DFT results

CsCl-type RuSi (Pm-3m), -3.6% uniaxial strain along [111], other dimensions held | HSE06 hybrid DFT (remark: without LO-TO splitting) | highest-frequency Γ mode without LO–TO splitting: 326 cm-1
TiSiO4 (F-43m, no. 216) | rigid-ion Morse (force field) (remark: without LO-TO splitting) | highest-frequency Γ mode without LO–TO splitting: 1057 cm-1
ordered CuIn0.5Al0.5S1.5Se0.5 (P1, no. 1) | r2SCAN meta-GGA (remark: without LO-TO splitting) | highest-frequency Γ mode without LO–TO splitting: 422 cm-1
ordered HfTa0.5Nb0.5Ge (Immm, no. 71), +4.5% shear, axes [001] and [010] | PET-OMAD-S (machine-learned potential) (remark: without LO-TO splitting) | highest-frequency Γ mode without LO–TO splitting: 264 cm-1